A neutral Te-on-Se antisite in Zn2SeTe (space group P3m1) (36-atom cell) was studied in HSE06, where its average outward breathing displacement of the defect's nearest neighbours equals 0.131 Å and its largest host-atom relaxation distance equals 0.145 Å.